1. a-SiO2 with an OH site density of 4.1 sites/nm², reaction O-[C3H9Si]* + MoF6 → O-MoF5* + [C3H9Si]F at a full inhibitor layer of (dimethylamino)trimethylsilane (bound by SiMe3(NMe2) + H* → SiC3H9* + C2H7N; 2.8 per nm²), 1.45 nm² cell: optB88-vdW//r²SCAN+rVV10 (remark: not checked against measurements; one patch of a glass that a learned potential made; the slab has a lower form) transition-state energy relative to the separated reactants 1.35 eV, activation barrier from the adsorbed state 1.80 eV, final-state energy with products adsorbed, relative to reactants at infinite separation -0.58 eV, ΔE_rxn (separated reactants → separated products) -0.07 eV
2. elementary step CCCC* + * → CCC* + C* on Mo(110): harmonic transition-state theory on RPBE//rev-vdW-DF2 log10 of the forward rate coefficient in s⁻¹ at 200 °C -1.4, log10 of the forward rate coefficient in s⁻¹ at 300 °C 1.1, log10 of the forward rate coefficient in s⁻¹ at 400 °C 2.9, log10(k_rev/s⁻¹) at 300 °C, per site at unit coverages 1.3
3. gas-phase reaction BaCp2 + H2O → BaCp(OH) + CpH: PBE0-D3(BJ) (remark: not checked against measurements; the saddle lies below the separated products; the barrier from the reactants' complex may be much higher) ΔH‡ (298 K), one step, relative to separated reactants 20.1 kJ mol⁻¹, activation entropy ΔS‡ at 298 K and 1 bar, elementary step, referenced to the isolated reactants -146 J/(mol K)
4. amorphous InGaZnO4 quenched at 3 K/ps, H atom (neighbours Ga at 1.67 Å (which has 3 O), In at 2.04 Å (5 O), In at 2.40 Å (5 O); nearest O at 2.52 and 2.59 Å) at an O vacancy holding two H (charge +2; as one H on metal and a hydroxyl; the missing O was bonded to 2 In and 1 Ga; nearest metals Ga at 1.9 Å, In at 2.0 Å, In at 2.3 Å, Ga at 3.3 Å and Zn at 3.6 Å): LAK on r²SCAN geometries (remark: such values missed their lab check, which had only other elements; a learned potential made the glass) ²H C_Q 0.061 MHz, asymmetry parameter η of the electric field gradient tensor 0.45